Simulation summary

Q: What does DFT-r2SCAN give for orthorhombic silver niobate(011) (Pmc2_1)?
A: The surface energy is 0.80 J/m2.

Q: What does DFT-r2SCAN give for Cu2HgSiTe2S2 (C2)?
A: The volume is 23.3 Å³/atom.

Q: What does r²SCAN+U give for Lu2Cu3FeO6 (C2/m)?
A: The largest atomic moment is 4.03 μB, the magnetisation is 0.00 T and the lead of parallel spins over the best other order is -3 meV per magnetic atom.

Q: What does DFT-PBEsol give for Ir2HfGa (Fm-3m)?
A: The volume is 15.5 Å³/atom.

Q: What does DFT-r2SCAN give for ferroelectric lithium tantalate?
A: The density is 7.45 g/cm³, the energy above competing phases is -38 meV/atom and the cohesive energy is 6.56 eV/atom.
When it is measured, the density is 7450 kg/m³ (single crystal, trigonal 3m).

Q: What does r²SCAN+U give for SrCeCu2O4 (P2/m)?
A: The shear modulus is 27 GPa and the Young's modulus is 75 GPa.

Task: estimate the Boltzmann equation in r²SCAN+U result for rhombohedral NiHfO3 (nickel hafnium oxide) (R3c) (temperature: 300) (remark: without scattering by spins).
Answer: mean lattice thermal conductivity in r2SCAN+U at 300 K 13.6 W/(m K), lattice thermal conductivity in its worst direction at 300 K by the Boltzmann equation in r2SCAN+U 12.60 W/(m K) and ratio of the best direction's lattice thermal conductivity to the worst's at 300 K by the Boltzmann equation in r2SCAN+U 1.24

Q: What does DFT-r2SCAN give for monoclinic Co4SiP3 (Pm)?
A: The density is 6.57 g/cm³, the cohesive energy is 4.73 eV/atom and the states at Fermi level is 0.312 per eV per atom.

Q: What does DFT-r2SCAN give for monoclinic La2YTa3O12 (lanthanum yttrium tantalum oxide) (C2/c)?
A: The net moment is 0.00 μB/atom.

Q: What does r²SCAN+rVV10 give for monoclinic sodium orthotantalate (C2/c)?
A: The bulk modulus is 84 GPa.

Task: estimate the r²SCAN+rVV10 result for CsHg3Cd3GeAs3Se12 (R3) (temperature: 300).
Answer: lattice thermal conductivity in its best direction at 300 K by the Boltzmann equation in r2SCAN 0.55 W/(m K), mean lattice thermal conductivity with one isotope of each element at 300 K by the Boltzmann equation in r2SCAN 0.52 W/(m K), share of the heat-carrying phonons' scattering that is by four-phonon collisions at 300 K by the Boltzmann equation in r2SCAN 17.0 %, free path beyond which half of the heat is carried at 300 K by the Boltzmann equation in r2SCAN 17.5 nm, lattice thermal conductivity along a at 300 K by the Boltzmann equation in r2SCAN 0.50 W/(m K) and lattice thermal conductivity along b at 300 K by the Boltzmann equation in r2SCAN 0.50 W/(m K)

Q: What does DFT-r2SCAN give for orthorhombic Hf4CN3(010) (Cmmm)?
A: The surface energy is 1.74 J/m2.

Q: What does r²SCAN+rVV10 give for orthorhombic ordered W0.5Mo0.5S2 (Pmmn)?
A: The density is 6.17 g/cm³, the energy above competing phases is 3 meV/atom and the cohesive energy is 5.40 eV/atom.

Q: What does r²SCAN+rVV10, from the optical spectrum give for tetragonal LiCu2ZnTe4 (lithium copper zinc telluride) (I-42m)?
A: The plasma energy of the free electrons is 3.66 eV.

Task: estimate the DFT-r2SCAN result for tetragonal BaSm2PdO5 (barium samarium palladium oxide) (P4/mbm).
Answer: energy of formation -2.92 eV/atom

Q: What does G0W0 with spin-orbit coupling give for orthorhombic YMoB4 (yttrium molybdenum boride) (Pbam)?
A: The computed band gap is 0.40 eV.
In experiments on it, the band gap is 0.28 eV (resistivity vs temperature).

Task: estimate the DFT-r2SCAN result for wurtzite lithium fluoride(10-13).
Answer: surface energy 0.77 J/m2
Experimentally, LiF (Fm-3m) has a surface energy of 0.34 J/m² (single crystal).

Task: estimate the DFT-r2SCAN result for AlF3 (Cmcm).
Answer: density 2.86 g/cm³, energy above competing phases 8 meV/atom and cohesive energy 5.42 eV/atom
When AlF3 (R-3c) is measured, the density is 3.18 g/cm³ and the cohesive energy is 2067.5 kJ/mol (298.15 K, enthalpy of atomisation at 298 K).

Task: estimate the DFT-PBEsol result for cubic TiTaRe2 intermetallic (Fm-3m).
Answer: net moment 0.00 μB/atom

Q: What does DFT-r2SCAN give for Co4RuBe20Al4Si (R3m)?
A: The volume is 8.8 Å³/atom.

Task: estimate the DD-RSH-CAM with spin-orbit coupling result for rhombohedral RhBO3 (R-3c).
Answer: computed excess of the least direct gap over the band gap by DD-RSH-CAM 0.04 eV

Q: What does DFT-HSE06 give for orthorhombic boron trioxide (Aea2)?
A: The computed least direct gap is 10.47 eV, the density is 3.17 g/cm³ and the energy above competing phases is 35 meV/atom.
Experiment gives B2O3 (amorphous, vitreous) a density of 1.8766 g/cm³ (273 K).

Q: What does r²SCAN+rVV10 give for hexagonal tin(II) telluride(20-23) (P6_3mc) (remark: perhaps lowered by a distortion)?
A: The surface energy is 0.40 J/m2.

Q: What does r²SCAN+rVV10 give for trigonal In2Ge3SiS2 (P3m1)?
A: The bulk modulus is 45 GPa.

Task: estimate the r²SCAN+rVV10 result for trigonal Sc4CaSe4I2 (P-3m1).
Answer: least plasma energy over polarisations 0.35 eV, ratio of the second-greatest to the greatest of the three principal plasma energies 1, share of sunlight that a flat surface absorbs 55 %, transmittance of daylight through a film 200 nm thick 2 %, plasmonic quality −ε1/ε2 at 555 nm 0.04 and reflectance at 555 nm 20 %

Q: What does HSE06+D3 give for monoclinic ZnN2O2F4 (C2/m)?
A: The volume is 12.1 Å³/atom.

Q: What does DFT-r2SCAN give for the (001) facet of orthorhombic TiNb2C3 (titanium niobium carbide) (Immm)?
A: The surface energy is 1.66 J/m2.

Q: What does DFT-r2SCAN give for the (210) facet of cubic YMgAu4 intermetallic (F-43m)?
A: The surface energy is 0.92 J/m2.

Q: What does r²SCAN+rVV10 give for orthorhombic Mo2C8O2NCl4 (Amm2) (remark: the magnetic order is undecided)?
A: The magnetisation is 0.01 T, the size of the spin polarisation at Fermi level is 1 % and the lead of parallel spins over the best other order is 2 meV per magnetic atom.

Task: estimate the DFT-r2SCAN result for orthorhombic ScPtBe intermetallic (Cmcm).
Answer: volume 15.4 Å³/atom

Q: What does PBE0 give for SrBrF5 (P-1)?
A: The net moment is 0.00 μB/atom.

Task: estimate the r²SCAN+D4 result for orthorhombic SiOS(010) (P2_12_12_1).
Answer: surface energy 1.23 J/m2